diamond cubic Si, platinum–oxygen complex (Pt_Si–O_i), total spin moment of 0 μB in the 0 charge state and 1 μB in the -1 charge state
functional: DD-r²SCAN
remark: such values missed their lab check
vertical emission energy for radiative electron capture at charge state 0: 0.16 eV
vertical optical ionization energy, electron to the conduction band, initial charge state -1: 0.38 eV
vertical emission energy for recombination of a valence band hole with the defect in charge state -1: 0.77 eV
Franck-Condon photoionization energy for hole release from charge 0: 0.99 eV

monoclinic HfO2 (P21/c, no. 14), tungsten in an interstitial position (W_i), total spin moment of 1 μB in the +3 charge state and 0 μB in the +2 charge state
functional: DD-r²SCAN
remark: the host also self-traps holes; such values missed their lab check
vertical emission energy for recombination of a valence band hole with the defect in charge state +2: 2.78 eV
Franck-Condon photoionization energy for hole release from charge +3: 4.56 eV

4H-SiC (P63mc, no. 186), complex formed by silicon-site vanadium and a carbon vacancy, h site of C, k site of Si, net magnetization 0 μB in the -1 charge state and 1 μB in the -2 charge state, -1 charge state in a metastable structure
functional: r2SCAN
remark: may be a broken-symmetry spin state; such energies were too low in their lab check
vertical emission energy for radiative electron capture at charge state -1: 0.32 eV
vertical optical ionization energy, electron to the conduction band, initial charge state -2: 1.03 eV
vertical emission energy for recombination of a valence band hole with the defect in charge state -2: 1.57 eV
Franck-Condon photoionization energy for hole release from charge -1: 2.29 eV